First-principles data

[HSE06] monoclinic ZrO₂ in P2₁/c, no. 14, zirconium-site lanthanum (La_Zr), charge 0, spin 1/2, about C1 symmetry, nucleus: Zr with 7 O at 2.06 to 2.26 Å, 6.83 Å from the atom with the most spin (remark: a lower, rearranged state exists; the isotropic part is numerically unsure by about 3 MHz; the isotropic part lacks core polarization): a_iso(⁹¹Zr) = -1.78 MHz